Q: What does r2SCAN give for Si at the bcc Mo Σ9 (114)[1-10] symmetric tilt GB (solute at the most compressed Mo site of the GB, 1 atom per 0.84 nm²) (remark: this method missed its lab check)?
A: The solute segregation energy, referenced to a substitutional site in bulk Mo (negative values favour segregation) is -1.32 eV.

Task: estimate the HSE06 result for wurtzite-type ZnO containing 2.08 at.% substitutional sulfur on an anion basis (no applied stress or strain, Zn48O47S cell, mono-domain) (remark: not checked against measurements).
Answer: C11 209 GPa, C12 119 GPa, C13 103 GPa, C33 217 GPa and C44 42 GPa

Q: What does r2SCAN+rVV10 give for polar orthorhombic (Pca21) Hf0.5Zr0.5O2 with Ni on 9.38% of the cation sites and compensating vacancies on 4.69% of the O sites (stress-free, one quasi-random Zr15Hf14Ni3O61 cell, uniform polarization reversal through the tetragonal structure)?
A: The cell volume per cation at the saddle point is 33.19 Å^3 and the calculated energy gap (at the transition state) is 1.36 eV.

Q: What does ωB97M-V/SMD//B3LYP-D4 give for the reaction in which water breaks the Ge-F bond of aqueous Ge(OH)3-F (3 additional explicit water molecules, pure water, associative mechanism) (remark: this method missed its lab check)?
A: The gas-phase electronic contribution to ΔG‡ at 25 °C is -15.8 kJ mol⁻¹, the contribution of implicit solvation to the free energy of activation at 25 °C is 7.1 kJ mol⁻¹, the ΔZPE‡ at 25 °C is 2.8 kJ mol⁻¹, the thermal enthalpy part of the Gibbs energy barrier at 25 °C is -3.4 kJ mol⁻¹ and the entropic component of the activation free energy (−TΔS, 25 °C) is 49.7 kJ mol⁻¹.

Task: estimate the r2SCAN+rVV10//rev-vdW-DF2 result for the reaction TiBr4* → TiBr3* + Br* on Si-terminated TiSi(210) (axes b < c < a) (remark: this method puts whole depositions too far uphill).
Answer: energy change of the surface reaction, each species adsorbed on its own -0.33 eV

Task: estimate the r2SCAN result for C on Si's site next to interstitial Cl in diamond cubic Si [Fd-3m] (charge +1, C1 symmetry, local vibrational mode: the highest of 3, mainly a stretch of Si-C).
Answer: KE(defect C)/KE(mode) 0.79, squared amplitude of the normalized mass-weighted eigenvector on a Si atom 1.93 Å from the defect C 0.16 and tilt of the defect C atom's oscillation direction away from ⟨111⟩ 25 degrees

Q: What does scalar-relativistic r2SCAN give for a single gas-phase pair of neutral Al and Ir atoms (lowest electronic state found, positive when Ir carries the partial positive charge)?
A: The μ at 0.6 Å separation is 1.24 D, the μ at 0.7 Å separation is 0.75 D, the μ at 0.8 Å separation is 0.93 D, the μ at 0.9 Å separation is 1.60 D, the μ at 1 Å separation is 2.58 D and the μ at 1.1 Å separation is 4.49 D.

Q: What does PBEsol on r2SCAN+rVV10 geometries give for Mg/La co-doped SrTiO3 perovskite (1 Mg replacing Ti and 2 La replacing Sr per 8 f.u.) (lowest-energy config. found, stress = 0, SG P1, pseudocubic a ≤ b ≤ c) (remark: not checked against measurements)?
A: The average BEC of O along a is -3.02 e, the mean O BEC along b is -3.00 e and the mean O Born charge Z* parallel to the c axis is -3.03 e.

Task: estimate the PBEsol + dilute-defect thermodynamics result for Al vacancy in ScAl [Pm-3m] (remark: the same calculation in r2SCAN missed its lab check on diffusion in compounds).
Answer: effective defect formation energy E_f,eff from the local Arrhenius slope of concentration at 300 °C, stoichiometric compound 1.09 eV, apparent defect formation energy at 300 °C, 0.2 at.% excess Al 1.59 eV and apparent defect formation energy at 300 °C, 0.2 at.% excess Sc 0.62 eV

Task: estimate the ωB97M-V//PBE0-D3(BJ) result for the gas-phase reaction ZnEtCl → ZnHCl + C2H4 (remark: not checked against measurements).
Answer: enthalpy of reaction at 298 K 104.2 kJ mol⁻¹, Gibbs energy change on reaction at 298 K and 1 bar 65 kJ mol⁻¹, Gibbs energy change on reaction at 500 K and 1 bar 37 kJ mol⁻¹ and Gibbs energy change on reaction at 700 K and 1 bar 9 kJ mol⁻¹

Q: What does harmonic transition-state theory on optB88-vdW//rev-vdW-DF2 give for *SiH3SiH2SiH2 decomposition to *SiH2SiH2 + *SiH3 over the Si-terminated (021) facet of ZrSi2 (lattice constants c < a < b) (remark: the same calculation in rev-vdW-DF2 missed its lab check on barriers)?
A: The log10 k_fwd (s⁻¹) at 200 °C is 6.7, the log10 k_fwd (s⁻¹) at 300 °C is 7.8, the log10 k_fwd (s⁻¹) at 400 °C is 8.5 and the log10(k_rev/s⁻¹) at 300 °C, per site at unit coverages is -4.5.

Task: estimate the transition-state theory on rev-vdW-DF2//r2SCAN+rVV10 result for the reaction HfCp2Me2 → Hf(C5H5)2Me* + Me* (HfCp2Me2 = bis(cyclopentadienyl)dimethylhafnium) at a full inhibitor layer of (dimethylamino)trimethylsilane (bound by SiMe3(NMe2) → SiC5H14N* + ½ H2; 2.0 per nm²), less one molecule per cell, on W (110), bare (surface cell area 1.48 nm², p = 10 Pa) (remark: not checked against measurements; the product can fall back, so it assumes a further step that takes 1 s; with estimated vibrations).
Answer: log10 of the site-normalized net reaction rate in s⁻¹ at 150 °C, with competing channels neglected 4.1, log10 of the site-normalized net reaction rate in s⁻¹ at 250 °C, with competing channels neglected 3.2 and log10 of the site-normalized net reaction rate in s⁻¹ at 350 °C, with competing channels neglected 0.1

Q: What does r2SCAN+rVV10 give for Pca2₁ HfO2 with Y on 3.12% and Ta on 3.12% of the cation sites (zero stress, one Hf30YTaO64 SQS supercell, coherent switching path through the t-phase) (remark: this method missed its lab check; real films switch at far lower fields)?
A: The intrinsic coercive field for forward switching, from the steepest slope of the energy path is 18.2 MV/cm and the theoretical intrinsic coercivity from the steepest slope of the polarization-reversal path, backward is 18.3 MV/cm.

Q: What does r2SCAN+rVV10 give for Re grown pseudomorphically on Pt(111) (1-monolayer film) (remark: the slab's magnetism may be an artefact)?
A: The electronic work function (EWF) is 5.67 eV, the shortest bond from the contact layer to a substrate Pt atom is 2.65 Å, the Bader atomic charge averaged over the first layer is 0.25 e, the layer-resolved Hirshfeld spin moment per atom of the top layer, absolute value is 0.00 μB and the d-band center of the top layer relative to the Fermi level is -0.99 eV.

Task: estimate the ωB97M-V without VV10//ωB97X-D3(BJ) result for gaseous SiCl3 (name: silicon trichloride).
Answer: permanent dipole moment (PDM) 0.65 D

Task: estimate the RPBE + dilute-defect thermodynamics result for scandium trialuminide [Pm-3m] (0.2 at% Al above stoichiometry) (remark: the same calculation in r2SCAN missed its lab check on diffusion in compounds; no saddle was resolved above the path's highest minimum; the saddle point is unconfirmed).
Answer: effective activation energy for diffusion via the Al interstitial at 300 °C (formation + migration) 2.51 eV

Q: What does r2SCAN+rVV10 give for bulk monoclinic (P21/c) ZrO2 (clamped to the polar phase's lattice in its (001) plane, twofold axis a along the polar phase's long axis) (remark: not checked against measurements)?
A: The energy relative to the polar phase at that lattice is -30 meV per formula unit.

Task: estimate the PBEsol result for Cl at the coincidence interface of Cu(111) with bcc Ta(110) (one solute atom per 0.78 nm², matched at 14:10 surface cells, rotated by 10.2°, Ta strained by 3.1% and -2.7%) (remark: the same calculation in r2SCAN missed its lab check; an idealized interface, with no sites tried inside the Ta; the conductor would break within itself first).
Answer: Rice-Wang change in work of separation per solute atom, solute on the Ta fracture surface (negative if embrittling) -3.90 eV

Q: What does r2SCAN give for an O atom (bonded to 3 Ga; 3.32 Å from the defect) at an O vacancy holding one H (charge -1; as H on metal; the missing O was bonded to 3 Ga; nearest metals Ga at 1.5 Å, Ga at 1.7 Å, Ga at 2.2 Å, Ga at 2.9 Å and Ga at 3.4 Å) in Ga2O3 in the amorphous phase (remark: not checked against measurements; a learned potential made the glass; metals trap two of the electrons, and in HSE06 such forms are almost never as stable as charge +1; includes a lasting rearrangement of the glass; without the cell's charged background, about 0.2 eV higher per unit of positive charge; with the core hole its sign may differ)?
A: The initial-state O 1s core-level binding energy shift relative to the O average in the defect-free film is 0.27 eV and the initial-state chemical shift of the O 1s XPS binding energy from the same atom's defect-free value is -0.48 eV.

Task: estimate the HSE06 on r2SCAN+rVV10 geometries result for polar orthorhombic (Pca21) HfO2 with In on 12.5% of the cation sites and Ta on 12.5% of the cation sites (stress-free, one quasi-random Hf24In4Ta4O64 cell, uniform polarization reversal through the tetragonal structure) (remark: not checked against measurements; the tetragonal structure is no minimum here, so the path may pass by others).
Answer: ferroelectric switching barrier 70.1 meV per formula unit

Q: What does HSE06 give for an isolated Se adatom on a freestanding 2H-phase WSe2 monolayer biaxially stretched by 4% (remark: not checked against measurements)?
A: The E_f(q = 0), referenced to bulk Se is 1.37 eV, the formation energy at q = 0 under tungsten-rich conditions is 2.27 eV and the formation energy at q = 0 under selenium-rich conditions is 1.37 eV.

Task: estimate the r2SCAN result for B-site Ni (Ni_B) in boron nitride [F-43m] (uncharged, 3 unpaired e⁻).
Answer: isotropic on-site force constant of Ni 31.9 eV/Å²

Q: What does r2SCAN + Landauer transport give for H at the Σ5 (210)[001] symmetric tilt grain boundary in fcc Ir (interstitial, 6.05 solute atoms per nm²) (remark: this method missed its lab check on pure metals' clean boundaries; may not be converged)?
A: The increase in resistance-area product over the clean boundary is -0.020 fΩ m², the specific resistance is 0.438 fΩ m², the average probability of electron reflection is 47.3 % and the ballistic Landauer conductance per unit area is 1.080 ×10¹⁵ S/m².

Q: What does r2SCAN ΔSCF on r2SCAN+rVV10 geometries give for an F atom (in CF2; bonded to C; one of 2 alike) of reacted CF2 (inserted into a surface Si-O bond) on dehydrated amorphous SiO2 with strained, exposed Si sites and 1.4 free OH/nm² (surface coverage 0.69 nm⁻²) (remark: its lab check passed, but had no case like this; one small patch, and a learned potential made the glass; the surface is metastable, as it has a lower form; other products may be lower)?
A: The F 1s core ionization energy (relative to the vacuum level of the surface with no adsorbate, calibrated using one experimental peak) is 692.81 eV.

Task: estimate the HSE06 (relaxed in HSE06) result for a single N-for-O substitution in amorphous-phase InGaZnO4 (first shell of the O site before the defect is introduced: Ga at 1.91 Å, In at 2.14, 2.26 and 2.33 Å) (remark: a learned potential made the glass; not checked against measurements, and a related check on crystals missed; one site in one model).
Answer: O vacancy filling energy relative to ½N2 (q = 0 empty, q = -1 filled, E_F at the CBM, negative if exothermic) -0.13 eV and O vacancy filling energy relative to ½N2 (q = +2 empty, q = -1 filled, E_F at the CBM, negative if exothermic) 0.00 eV

Task: estimate the ωB97M-V//PBE0-D3(BJ) result for gaseous Ag(NH2).
Answer: ground-state spin multiplicity (2S+1) 1

Q: What does ωB97M-V/SMD//B3LYP-D4 give for the aqueous-phase hydrolysis of the Ge-Si linkage by water in the GeH(SiH3)F-SiH3 cluster representing SiGe (+3 explicit H2O, pure H2O, direct, no adduct, not the lowest path found) (remark: this method missed its lab check; ωB97M-V's barriers for Ge and SiGe are far above those from measured etch rates)?
A: The Gibbs free energy barrier at 25 °C (largest rise from the reactants or any preceding minimum) is 167.5 kJ mol⁻¹.

Q: What does r2SCAN+rVV10 give for 1T-HfSe2 (monolayer, free-standing), defect: Al adatom (remark: a shallow level, mostly set by the cell's size; depends on the cell's size; such values missed their lab check)?
A: The (+/0) charge transition level above the VBM is 0.75 eV, the (+/0) charge transition level below the CBM is 0.21 eV and the (+1/0) charge transition level relative to the vacuum level is -5.15 eV.

Task: estimate the transition-state theory on rev-vdW-DF2//r2SCAN+rVV10 result for the reaction Ru(EtCp)2 → C14H17Ru* + H* (by C-H scission, on the surface's metal atoms; Ru(EtCp)2 = bis(ethylcyclopentadienyl)ruthenium) at a full inhibitor layer of N,N-dimethylaniline (bound by PhNMe2 → C8H10N* + ½ H2; 2.2 per nm²) on TiN (100), bare (surface cell area 1.78 nm², p = 10 Pa) (remark: not checked against measurements; a higher saddle may lie on the way; assumes that the H is carried off; its electronic state is in doubt; with estimated vibrations).
Answer: log10 of the site-normalized net reaction rate in s⁻¹ at 150 °C, with competing channels neglected -30.5, log10 of the site-normalized net reaction rate in s⁻¹ at 250 °C, with competing channels neglected -24.9 and log10 of the site-normalized net reaction rate in s⁻¹ at 350 °C, with competing channels neglected -21.0

Task: estimate the rev-vdW-DF2 result for the reaction Ru(tmm)(CO)3* + O* → Ru(tmm)(CO)2* + CO2* on Ru(10-15) (tmm: trimethylenemethane) (remark: this method missed its lab check; the path may rise further; only an estimate, as no saddle converged).
Answer: transition-state energy relative to the separately adsorbed reactants 1.15 eV

Q: What does DD-PBE0 on HSE06 geometries give for the vacancy–vacancy complex (V_C–V_C) in carbon [Fd-3m] (charge 0, spin 1, about C2 symmetry, nucleus: C with 3 C at 1.49 to 1.51 Å, with the most spin, mean of 2 alike) (remark: the ground state is unsure; may be spin-contaminated)?
A: The ¹³C Fermi contact term a is 103 MHz, the dipolar part of the ¹³C hyperfine interaction, (A∥ − A_iso)/2 is 28.8 MHz and the ∫(ρ↑ − ρ↓) dV over the atom's Voronoi cell is 0.551 electrons.

Q: What does r2SCAN+rVV10 give for one Sn atom on free-standing nanoporous graphene with a pore made by removing one carbon hexagon, its 6 rim atoms replaced by N (remark: this method missed its lab check)?
A: The adsorption energy at the most stable site, relative to the isolated atom (positive = bound) is 4.62 eV, the adsorption energy at the most stable site relative to bulk Sn, negative if more stable than the bulk is -1.23 eV and the most favorable site energy, adatom on the perfect sheet as reference is -4.16 eV.